Computed values

Formula; Space group; System; Theory; Remark; Result
germanium nitride (Ge3N4); P63/m, hexagonal; β-Si3N4-type structure, in shear on (01-10) along [0001], other stresses relaxed; r2SCAN meta-GGA; -; stiffness of the softest long-wavelength acoustic mode at a shear strain of 21% 25.8 GPa
OH-terminated amorphous Ta2O5 (4.7 OH nm⁻²); -; "C atom (in C12H29N3Ta; bonded to 2 H, N and C; one of 4 alike) of the adsorbed product of the step O-H* + Ta(NtBu)(NEt2)3 → O-Ta(NtBu)(NEt2)2* + HNEt2, coverage 0.79 per nm²"; PBEsol ΔSCF on r2SCAN+rVV10 geometries; "its lab check passed, but had no case like this; one small patch, and a learned potential made the glass; the surface is metastable, as it has a lower form; the product may have lower forms"; C 1s core-level binding energy (CLBE, from the surface's pre-adsorption vacuum level, aligned to one measured peak) 289.48 eV
Si-substituted InAlP2 (P-4m2, 6.25% of In atoms replaced, dopant density 6.8×10²⁰ cm⁻³); -; ordered alloy, periodic array of neutral dopants, at the undoped r2SCAN lattice, no spin-orbit coupling; LAK on r2SCAN geometries; the same calculation in HSE06 missed its lab check; theoretical doped-minus-undoped band gap difference using the host-like band edges -0.037 eV
breaking of the Mo–O bond in the MoO3 model compound MoO2(OH)-OMoO2OH by the HO2⁻ ion (its O–O bond remaining unbroken) under aqueous conditions; -; 3 further explicit waters, etchant at 1 mol/L, a path on which the metal first binds the new group; LC-ωPBE-D3(BJ)/SMD//B3LYP-D4; "this method missed its lab check; includes the metal's uptake of water; the metal may hold too few waters; forms with a further bridge, which can be much lower, were left out"; "Gibbs energy change ΔG for forming the prereaction complex from the separated reactants at 25 °C -82.6 kJ mol⁻¹; ΔG for forming the first intermediate, with the bond unbroken and a new non-water ligand on the metal, from the separate reactants at 25 °C -75.9 kJ mol⁻¹; relative Gibbs energy of TS2 (hydrogen transfer, 25 °C, separated reactants as zero) -65.3 kJ mol⁻¹; Gibbs free energy of the second intermediate (bond intact, new non-water ligand on the metal) relative to the separated reactants at 25 °C -98.5 kJ mol⁻¹; relative Gibbs energy of TS3 (Mo-O scission, 25 °C, separated reactants = 0) -43.0 kJ mol⁻¹"
single layer of MoS2; -; one impact of a neutral 50 eV Ar atom, incident at 75° from the normal, on a line that passes 1.74 Å from S at the top and 1.81 Å from S at the top, slab at 0 K; r2SCAN molecular dynamics; one trajectory, not a mean; "maximum depth d_max of Ar below the topmost host atom (negative above it) -1.84 Å; closest-approach distance r_min of the projectile to any sulfur atom 2.02 Å; peak recoil kinetic energy of any single S atom in the slab 1.33 eV; peak recoil kinetic energy of any single Mo atom in the slab 0.35 eV"
amorphous In-Ga mixed oxide with a molar In-to-Ga ratio of 1:5; -; "O atom (bonded to 1 In and 2 Ga; 2.77 Å from the defect) at interstitial H (charge +1; as a hydroxyl; nearest metals Ga at 2.5 Å, In at 2.6 Å, Ga at 2.6 Å, Ga at 2.7 Å and In at 2.8 Å)"; LAK on r2SCAN geometries; "such values missed their lab check; a learned potential made the glass"; C_Q (e²qQ/h) of ¹⁷O 4.77 MHz
polar Pca2₁ phase of Hf0.5Zr0.5O2 with 6.25 cat.% Y and 6.25 cat.% Ta; -; (001) film at 0% biaxial strain, one quasi-random Hf14Zr14Y2Ta2O64 cell, uniform polarization reversal through the tetragonal structure; DFT-LDA; "the same calculation in r2SCAN+rVV10 missed its lab check; real films switch at far lower fields"; "forward intrinsic coercive field (maximum-slope estimate from the switching path) 12.8 MV/cm; E_c (intrinsic, max. path slope, backward) 12.0 MV/cm"
a single Mg adatom at a B step (with a triangular microfacet) of Al(111); -; -; transition-state theory on PBEsol with r2SCAN+rVV10's prefactor; the same calculation in r2SCAN+rVV10 missed its lab check on barriers; "Γ_hop per path for step descent at 25 °C 2.9e+09 s⁻¹; Γ_hop per path for step descent at 100 °C 1.1e+10 s⁻¹; Γ_hop per path for step descent at 250 °C 4.6e+10 s⁻¹"
Ga-site vacancy close to the SiO2/GaN(1-100) interface; -; 3.4 Å into the GaN from interface 2, at a site bonded to 4 N; r2SCAN meta-GGA; "one site in one model; a broken-symmetry spin state; the same calculation in HSE06 missed its lab check"; spacing of the (q/q−1) and (q+1/q) charge transition levels, U_eff = ε(q/q−1) − ε(q+1/q), at q = 0 0.98 eV
Ta(NMe2)5 adsorbed on GaN(0001), with OH on three in four of the top Ga atoms and H2O on the rest; -; coverage 0.95 per nm², intact; r2SCAN+rVV10; "the slab has an unscreened polarization field; the surface is metastable, as it has a lower form"; "adsorbate net charge from Bader analysis 0.02 e; adsorbate-induced shift of the vacuum level -0.36 eV"
adsorbed Ti monomer on compressively strained Cu(100) (1.5%, biaxial); -; -; r2SCAN+rVV10; this method missed its lab check on metal adatoms; ΔE_ads from the free atom (negative = exothermic) -3.460 eV
fluorinated monoclinic ZrO2(001), with 7.5 bridging F per nm²; -; etch step *ZrF2 + HCl(g) → *ZrF2-Cl + H (on 1 O) (HCl splitting its H-Cl bond), 1.07 nm² cell; r2SCAN+rVV10; charges from the smooth valence density; net Bader charge on the atoms originating from the gas, with the products adsorbed 0.02 e
rutile titanium dioxide; -; Ru atom occupying a Ti lattice site, charge +1, spin 3/2, about D2h symmetry, nucleus: Ti with 6 O at 1.93 to 2.02 Å, 3.59 Å from the atom with the most spin, mean of 4 alike; r2SCAN on HSE06 geometries; not checked against measurements; quadrupole coupling constant eQV_zz/h for titanium-47 -19.8 MHz
bare hexagonal La2O3(0001); -; ordered monolayer of the phosphonic acid C6H7O3P (R-PO(OH)2 → RPO3H* + H*, R = phenyl, H* on a surface anion), 4.99 molecules per nm², 2 per cell; rev-vdW-DF2; "this kind of calculation missed its lab check; protons moved, so the layer isn't quite the equation's product; includes a rearrangement of the surface"; height of the monolayer's topmost atom above that of the uncoated surface, excluding hydrogen atoms 6.9 Å
p-OSG (SiCOH) with 2 CH3 per 3 Si (cell composition Si27C18O45H54); -; reaction Si-O + H2S → Si-SH + H-O of one molecule with one Si-O bond, at one 1.63 Å bond picked for a low product, with the attacked Si bonded to 3 O and 1 C, and the leaving O to 2 Si at an angle of 151° to the bond; rev-vdW-DF2 on r2SCAN+rVV10 geometries; "the same calculation in r2SCAN+rVV10 missed its lab check on reaction energies; the glass is a bond-switching model"; ΔE_r with respect to the isolated gas molecule and the empty glass host (exothermic if < 0) 0.11 eV
a shorted capacitor of polar (Pca21) Hf0.5Zr0.5O2 (111) between Ru(0001) electrodes; -; 6 cation planes thick, ordered alloy, hcp Ru strained to fit the film, abrupt single-domain model, polarization counted from cubic fluorite, with V in place of all the outermost cations and 1/2 O added for each outermost cation at its top interface, at the top electrode; PBEsol on r2SCAN+rVV10 geometries; "the same calculation in r2SCAN+rVV10 missed its lab check; sensitive to spin; includes any change in the interface's bonding"; Φ_n(P away from electrode) − Φ_n(P toward electrode) -0.54 eV
thermal atomic layer deposition of iridium on the Ir(211) surface from Ir(EtCp)(chd) followed by O2; -; doses: 10 Pa for 2 s then 100 Pa for 10 s, with 5 s purges, chd: 1,3-cyclohexadiene; a mean-field microkinetic model on RPBE//rev-vdW-DF2 (worse than guessing on published processes); "this model missed its lab check; every site acts as a step edge in the model; the precursor already loosens a ligand as it lands; the model has no sink for the precursor's carbon, so any that stays limits growth; crowding rests on a rough rule; etching; that may be false, as this functional puts deposition too far uphill; etching may be this functional's error"; "net growth per cycle (GPC) of Ir at 300 °C -4600 atoms/nm²; net growth per cycle (GPC) of Ir at 400 °C -23000 atoms/nm²"
Al2O3 on InGaZnO4 (both amorphous); -; "O atom (bonded to 1 H at 0.97 Å, 1 Ga at 1.85 Å and 1 Zn at 1.94 Å; bonded to the added H; 1.5 Å into the amorphous InGaZnO4 from the interface) at Sn on Ga's site with added H (charge +2; 2.0 Å into the amorphous InGaZnO4 from the interface) in a stack"; PBEsol ΔSCF on HSE06 geometries; "atoms' shifts narrowly missed their lab check; one small model of the interface; includes a wider rearrangement of the stack"; "O 1s chemical shift from the average binding energy in the bulk-like region of the amorphous InGaZnO4 in the absence of the defect 1.77 eV; initial-state contribution to the O 1s core-level shift relative to the mean line position inside defect-free amorphous InGaZnO4 0.65 eV; ΔBE(O 1s), final-state component, w.r.t. avg. BE inside defect-free a-InGaZnO4 1.12 eV"
HfO2; Pca21; Al on Hf's site next to interstitial H, charge -1, spin 1/2, about C1 symmetry; r2SCAN on HSE06 geometries; "this charge is never the stable one; the electron may be partly the host's own"; "N↑ − N↓ summed over all Al atoms 0.00 electrons; N↑ − N↓ summed over all H atoms 0.01 electrons; N↑ − N↓ summed over all Hf atoms 0.63 electrons; N↑ − N↓ summed over all O atoms 0.36 electrons"
solid Mg(C5Me5)(C2H12B2N)(thf) (C2H12B2N has SMILES [BH3-][N+]([BH3-])(C)C); -; molecular crystal, space group P21/c, 4 formula units per primitive cell; PBE0-D4//rev-vdW-DF2; "the same calculation in rev-vdW-DF2 missed its lab check on differences between like compounds; melting and decomposition are ignored; this method overstates metal-organics' vapor pressures, on average over tenfold"; "log10 of the vapor pressure in Pa at 25 °C -0.7; log10 of the vapor pressure in Pa at 125 °C 3.9; log10 of the vapor pressure in Pa at 175 °C 5.5; log10 of the vapor pressure in Pa at 225 °C 6.7; T_subl at p_sat = 1 Torr 351 K"
bixbyite indium oxide; Ia-3, cubic; Ir atom occupying an In lattice site, on the In site with 6 O neighbours at a mean 2.18 Å, net spin 2 μB at charge +2 and 1 μB at charge +1; HSE06 hybrid DFT; -; "(1+/2+) thermodynamic transition level above the valence band edge 1.16 eV; (1+/2+) thermodynamic transition level below the conduction band edge 1.44 eV"
amorphous In-Ga mixed oxide with a molar In-to-Ga ratio of 1:2; -; In atom (bonded to 5 O at 2.09 to 2.22 Å), defect-free, quenched sample 8; LAK on r2SCAN geometries; "such values missed their lab check, which had only other elements; a learned potential made the glass"; nuclear quadrupole interaction constant C_Q(¹¹⁵In) -188 MHz
Si-Si bond cleavage by aqueous OH⁻ in the Si(OSiH3)(SiH3)2-SiH3 cluster model of silicon beneath its native oxide; -; 3 further explicit waters, etchant at 1 mol/L, associative path; PBE0-D3(BJ)/SMD//B3LYP-D4; this method missed its lab check; "Gibbs energy of activation at 25 °C taken as the largest increase from the reactants or any preceding minimum 36.2 kJ mol⁻¹; log₁₀(k_TST/s⁻¹) per bond (25 °C, [etchant] = 1 M) 6.4"
product complex of the gas-phase reaction Mo(N(CH3)2)4 + Si(OH)(NH2)3 → Mo(OSi(NH2)3)(N(CH3)2)3 + HN(CH3)2; -; "singlet; second reactant: a molecular model of a silanol on nitride; surface modeled: silicon nitride"; ωB97X-D3(BJ); spin-contaminated; "entropy change from the isolated reactants at 298 K and 1 bar -221.0 J/(mol K); Mo–N distance for the extra bond between the two reactants 2.37 Å; Mayer bond index of the additional Mo–N bond joining the two reactants 0.35; Hirshfeld group charge Q of the atoms originating from the first reactant 0.15 e; absolute net spin population of the first-reactant fragment 0.02"